Calculated properties

transition-state theory on r2SCAN+rVV10 run on bare W(110), reaction [C4H11O3P]* + Mo(CO)6 → [C4H11O3P]Mo(CO)5* + CO at a full inhibitor layer of butylphosphonic acid (bound by BuPO3H2 → PC4H10O3* + ½ H2; 5.4 per nm²), 1.48 nm² cell, gas at 10 Pa (remark: not checked against measurements; from a constrained structure, not a true saddle; the final products' energy is unknown; with estimated vibrations) finished: log10 of net reaction events per site per second at 150 °C, disregarding competing reactions = -60.5, log10 of net reaction events per site per second at 250 °C, disregarding competing reactions = -49.4, log10 of net reaction events per site per second at 350 °C, disregarding competing reactions = -41.9
transition-state theory on HSE06-D3(BJ)//r2SCAN+rVV10 run on amorphous SiO2 surface with an OH density of 4.1 nm⁻², reaction O-H* + AlMe3 → O-AlMe2* + CH4 (AlMe3 = trimethylaluminium) at a full inhibitor layer of (dimethylamino)trimethylsilane (bound by SiMe3(NMe2) + H* → SiC3H9* + C2H7N; 2.8 per nm²), 10 Pa gas pressure, 1.45 nm² cell (remark: not checked against measurements; one patch of a glass that a learned potential made; the slab has a lower form; with estimated vibrations) finished: log10 of net reaction events per site per second at 150 °C, disregarding competing reactions = -10.7, log10 of net reaction events per site per second at 250 °C, disregarding competing reactions = -9.3, log10 of net reaction events per site per second at 350 °C, disregarding competing reactions = -8.3
transition-state theory on r2SCAN+rVV10 run on a-Si3N4 with 4.3 NH2/nm² and 4.3 NH/nm², reaction [C2H3O2]* + Hf(NMe2)4 → NMe2* + [C2H3O2]Hf(NMe2)3 (Hf(NMe2)4 = tetrakis(dimethylamido)hafnium) at a full inhibitor layer of acetic acid (bound by AcOH + NH2* → C2H3O2* + NH3; 4.3 per nm²), 10 Pa gas pressure, 1.16 nm² cell (remark: not checked against measurements; an unconfirmed saddle; its edge-sharing tetrahedra may be unusually reactive; one patch of a glass that a learned potential made; the slab has a lower form; with estimated vibrations) finished: log10 of net reaction events per site per second at 150 °C, disregarding competing reactions = -16.7, log10 of net reaction events per site per second at 250 °C, disregarding competing reactions = -14.7, log10 of net reaction events per site per second at 350 °C, disregarding competing reactions = -13.3
transition-state theory on optB88-vdW//r2SCAN+rVV10 run on clean TiN(100), reaction [C2H5O]* + MoF6 → F* + [C2H5O]MoF5 at a full inhibitor layer of ethanol (bound by EtOH → C2H5O* + ½ H2; 6.7 per nm²), 10 Pa gas pressure, 1.78 nm² cell (remark: not checked against measurements; each molecule is taken to wait as the bound ion; from a constrained structure, not a true saddle; its electronic state is in doubt; other bonds change too; the adsorbed precursor is ionized, so this holds only at about one per cell; with estimated vibrations) finished: log10 of net reaction events per site per second at 250 °C, disregarding competing reactions = -3.5, log10 of net reaction events per site per second at 400 °C, disregarding competing reactions = -1.3, log10 of net reaction events per site per second at 550 °C, disregarding competing reactions = -1.1